Crystal & Space group & Functional & Remark & Result \\
\hline
K$_{3}$NpZr$_{2}$S$_{6}$ & C2/m & r²SCAN & - & volume 24.1 A^3/atom \\
V2MnSi & Ama2 & r²SCAN & - & elastic modulus c$_{44}$ 164 GPa; elastic modulus c$_{55}$ 126 GPa; elastic modulus c$_{66}$ 127 GPa \\
Rh$_{5}$Sn & C2/m & r²SCAN & - & V$_{zz}$ at the Sn nucleus -2.68 ×10²¹ V/m²; EFG asymmetry parameter η at the Sn site 0.26 \\
Zn3MnF8 & Cm & r2SCAN+U & - & magnetic moment 0.00 μB/atom \\
Sc$_{5}$GaAl$_{2}$ & I4/mcm & r²SCAN & - & V$_{zz}$ at the Ga nucleus 0.16 ×10²¹ V/m²; EFG asymmetry parameter η at the Ga site 0.00; magnitude of C$_{Q}$(Ga) 0.670 MHz; highest Ga NQR frequency 0.335 MHz; V$_{zz}$ at the Al nucleus -1.55 ×10²¹ V/m²; EFG asymmetry parameter η at the Al site 0.53 \\
Rb$_{4}$Ce$_{3}$PuTe$_{8}$ & R-3m & r2SCAN+rVV10 & - & absolute difference between majority- and minority-spin VBM energies 0.03 eV; conduction band edge splitting ΔE$_{c}$ between spin channels 0.59 eV \\
C$_{24}$H$_{24}$Cl$_{2}$CuN$_{8}$O$_{10}$ & P-1 & HSE & - & size of the largest magnetic moment inside any copper atomic sphere 0.74 Bohr magnetons \\
Y$_{2}$AgO$_{2}$ & I4/mmm & r²SCAN & metallic, and in good metals electrons carry most of the heat & bulk modulus divided by modulus of rigidity 2.27; longitudinal elastic wave velocity (v$_{l}$) 4.77 km/s; v$_{t}$ 2.51 km/s; average sound velocity 2.81 km/s; Θ$_{D}$ 318 K; amorphous limit of the lattice thermal conductivity 0.79 W/(m·K) \\
Mg$_{7}$InGa$_{5}$ & Imm2 & r²SCAN & - & ε$_{2}$^inter(3 eV) 7.1; ε$_{2}$^inter(5 eV) 1.6 \\
Th$_{3}$HgC & Pm-3m & r²SCAN & - & ε$_{2}$^inter(0.5 eV) 56; ε$_{2}$^inter(0.75 eV) 27; ε$_{2}$^inter(1 eV) 29; ε$_{2}$^inter(1.25 eV) 30; ε$_{2}$^inter(1.5 eV) 30; ε$_{2}$^inter(2 eV) 25 \\
CsAg2TaS4 & Ama2 & r2SCAN+rVV10 shifted to the HSE06 gap & - & long-wavelength limit of the optical refractive index n$_{∞}$ 2.23; high-frequency relative permittivity 4.95; refractive index n (λ = 589 nm) 2.35; long-wavelength birefringence 0.086; birefringence at a wavelength of 589 nm 0.097; Abbe value 12 \\
Ca2Cu15Zn2 & R-3m & r²SCAN & - & real part of the relative permittivity at 633 nm -12; imaginary part of the dielectric function at 633 nm 8.8 \\